transition-state theory on HSE06-D3(BJ)//r2SCAN+rVV10 predicts that bis(ethylcyclopentadienyl)ruthenium adsorbed on a full inhibitor layer of butyl(dimethylamino)dimethylsilane (bound by SiMe2(nBu)(NMe2) + H* → SiC6H15* + C2H7N; 2.1 per nm²) on amorphous SiO2 with 4.1 OH per nm² (1.45 nm² cell, gas at 10 Pa) (remark: not checked against measurements; one patch of a glass that a learned potential made; the slab has a lower form; with estimated vibrations) has a log10 of the equilibrium fractional coverage by the intact molecule, ignoring reactions (250 °C) of -7.7. r²SCAN gives an O atom (bonded to 2 In and 1 Zn; to 2 In and 2 Zn without the defect; 3.75 Å from the defect) at an O vacancy (charge +2; the missing O was bonded to 2 In and 2 Zn; nearest metals Zn at 2.3 Å, In at 2.5 Å, Zn at 3.1 Å, Ga at 3.3 Å and In at 3.3 Å) in amorphous InGaZnO4 of low density (5.24 g/cm³) (remark: such values missed their lab check; a learned potential made the glass) a quadrupole coupling C_Q of ¹⁷O of 5.70 MHz and a field-gradient asymmetry η of 0.33.